Computed values

When Ca at the Mo position in 2H-molybdenum diselenide is calculated with HSE06, the zero-phonon energy for hole capture at a centre of charge -2 is 0.96 eV, the E_rel (h⁺ capture at q = -2) is 0.03 eV, the peak emission energy E_em for hole capture at charge -2 (if radiative) is 0.94 eV and the PL band width W(300 K) for hole capture by the -2 state is 0.09 eV.